DFT results

compound	system	method	remark	result
CHCCHCCF2 adsorbed on Al/Cu-terminated θ-CuAl2(101)	-	rev-vdW-DF2	this method missed its lab check	binding energy to the surface (negative if bound) -3.09 eV; E_f [CH4(g)/HF(g)/H2(g) reference] 8.11 eV
WOCl4 adsorbed on bare Rh(111)	coverage 1.01 per nm², intact	rev-vdW-DF2	the same calculation in r2SCAN+rVV10 missed its lab check; partly dissociated, with a bond stretched by over 18%; at best metastable, as a reacted form is lower in r2SCAN+rVV10	ΔE_ads (negative means binding) -3.18 eV